Calculated properties

Crystal  Symmetry  Theory  Result  experimental value
InBr3  R-3  r2SCAN+rVV10  energy above hull (E_hull) 0.0 meV per atom; crystal binding energy relative to isolated atoms 2.78 eV per atom; volumetric mass density 4.78 g/cm3  InBr3 (C2/m): cohesive energy 2.59 eV per atom (heats of formation), density 4.75 g/cm³
TaSe2  Fmm2  r2SCAN+rVV10  energy above hull (E_hull) 0.0 meV per atom; volumetric mass density 8.29 g/cm3; DFT+SOC formation energy -0.935 eV per atom  TaSe2 (α): density 8.6 g/cm³